Computed values

## orthorhombic CdPt2Ca2 (Immm, #71)
r2SCAN results
formation energy: -0.89 eV per atom

## cubic MnRu2Sb (Fm-3m, #225)
PBE results
calculated band gap: 0.00 eV